First-principles data

Q: What does DFT-PBEsol give for ScZrBi (I4/mmm) (-4.5% biaxial strain in the (110) plane)?
A: The atomic volume is 21.9 Å³/atom.

Task: estimate the MACE-MPA-0 (machine-learned potential) result for Co2Pt3Ni2 (R3m).
Answer: E_form 0.02 eV/atom

Q: What does DFT-r2SCAN give for Mg2ScSbO6 (R3)?
A: The bulk modulus B_0 is 174 GPa.

Q: What does r2SCAN+rVV10 give for CuSn4 (P3121)?
A: The atomic volume is 24.0 Å³/atom.

Task: estimate the MS-PBEl result for Li2Ba7Sn2P12O40 (P-1).
Answer: effective mass of electrons 3.19 m_0

Task: estimate the DFT-r2SCAN result for Sc2IrCoGa4 (Amm2).
Answer: first-shell Ir bond distance (max.) 2.893 Å

Task: estimate the DFT-r2SCAN result for KIrTe2 (P-3m1).
Answer: θ_D from the mean sound velocity 223.4 K

Q: What does DFT-HSE06 give for RhCo3Ni (Imm2)?
A: The calculated band gap is 0.00 eV.

Task: estimate the GFN1-xTB (tight binding) result for Pb7Se3Te4 (R-3m) (-1.6% uniaxial strain along [0001]).
Answer: atomic volume 28.2 Å³/atom

Q: What does MS1 give for tetramanganese nitride (Mn4N) (Pm-3m) ((110) in-plane biaxial strain of +3%)?
A: The calculated band gap is 0.00 eV.

Q: What does LAK give for Ni2GeSe4 (Fd-3m) (remark: doubtful: it includes the strain energy of another functional's geometry)?
A: The E_form is -0.17 eV/atom.

Task: estimate the DFT (LDA) result for Ir2NiSn (P4/mmm).
Answer: DOS within ~0.2 eV of E_F 0.844 states/eV per atom, average Fermi velocity 3.341 10⁵ m/s, Hill shear modulus 112.8 GPa, E_Hill 296.9 GPa, elastic stiffness constant C11 403.6 GPa and elastic stiffness constant C12 184.4 GPa

Task: estimate the SevenNet-l3i5 (machine-learned potential) result for Yb2PdAuSb2 (P-4m2).
Answer: bulk modulus B_0 70 GPa

Q: What does HSE06+D3(BJ) give for Al7PAs6 (R3m) ((0001) in-plane biaxial strain of +2%)?
A: The calculated lowest direct bandgap is 2.410 eV.

Q: What does SCAN give for CoNiAl2 (Fm-3m) (cell parameters taken from NiAgAl2)?
A: The magnetization M is 0.36 μB per atom.

Task: estimate the DFT-HSE06 result for copper zinc tin sulfide (Cu2ZnSnS4) (I-42m) (+2.25% strain along [110], no Poisson relaxation).
Answer: calculated lowest direct bandgap 1.213 eV, energy relative to the unstrained structure 2.986 meV/atom and longitudinal stress in uniaxial tension (+) or compression (−) 2.666 GPa

Task: estimate the DFT-HSE06 result for Gd2BiO2 (I4/mmm) (applied [001]–[100] shear of +1.5%).
Answer: DOS within ~0.2 eV of E_F 0.106 states/eV per atom, spin polarization around the Fermi energy -1.56 %, maximum spin magnetic moment on a single atom 6.932 μB, energy relative to the unstrained structure 0.332 meV/atom and shear stress τ 0.339 GPa

Q: What does DFT-r2SCAN give for Fe2Co3Ge (P-3m1) (remark: doubtful: two programs disagree under PBEsol)?
A: The R(589 nm) is 60.42 %, the n(589 nm) is 3.534, the imaginary part of the refractive index at 589 nm is 3.893 and the imaginary part of the refractive index at 193 nm is 1.897.

Q: What does DFT-PBEsol give for YSc2Ge4 (Immm)?
A: The calculated band gap is 0.00 eV.

Q: What does DFT-HSE06 give for NaCd2GaO4 (I-42m)?
A: The E_form is -1.49 eV/atom.

Task: estimate the HSE06+D3 result for CTe2 (Pa-3) (remark: doubtful: two programs disagree under rev-vdW-DF2).
Answer: lattice parameter a 7.811 Å

Task: estimate the DFT-PBEsol result for TiCo3Al2 (P4/mmm).
Answer: magnetization M 0.07 μB per atom

Task: estimate the HSEsol result for oxygen difluoride (OF2) (Pnma) (at a pressure of 8 GPa).
Answer: calculated lowest direct bandgap 4.874 eV

Q: What does SevenNet-l3i5 (machine-learned potential) give for TiNb2Si3Ge3 (C2)?
A: The E_form is -0.46 eV/atom.

Q: What does DFT-HSE06 give for CoIn6 (P4/mmm) (-2% [100] uniaxial strain)?
A: The atomic volume is 22.9 Å³/atom.

Q: What does MVS give for PbAgAsS4 (I-4)?
A: The m_h* (harmonic average over directions) is 0.764 m_0.

Task: estimate the MACE-MPA-0 (machine-learned potential) result for RuCoCuAl (P4mm) (applied [001]–[110] shear of +1.5%).
Answer: energy relative to the unstrained structure 1.092 meV/atom and shear stress τ 1.869 GPa

Q: What does PET-OMat-S (machine-learned potential) give for Ni3In (P6_3/mmc) (-0.8% [0001] uniaxial strain)?
A: The energy relative to the unstrained structure is 0.528 meV/atom and the longitudinal stress in uniaxial tension (+) or compression (−) is -1.672 GPa.

Task: estimate the r2SCAN+rVV10 result for TiTa3B4 (Pmm2) (remark: doubtful: it includes the strain energy of another functional's geometry).
Answer: E_form -0.91 eV/atom

Q: What does DFT-r2SCAN give for K4Cu2AsSb (Amm2) (-2% [100] uniaxial strain)?
A: The m_h* (harmonic average over directions) is 1.705 m_0.

Task: estimate the DFT-HSE06 result for Mo2O2ICl7 (P1) ((100) in-plane biaxial strain of -0.75%).
Answer: calculated lowest direct bandgap 1.240 eV

Task: estimate the r2SCAN+D3(BJ)-ATM+SOC result for C4H20B4Cl2N2O6 (P-1) (at a pressure of 3 GPa) (remark: doubtful).
Answer: m_h* (harmonic average over directions) 5.420 m_0